First-principles data

RbK2In3F12 (R-3m) by r2SCAN shifted to the HSE06 gap => ordinary refractive index at 589 nm 1.40, c-axis refractive index at 589 nm 1.42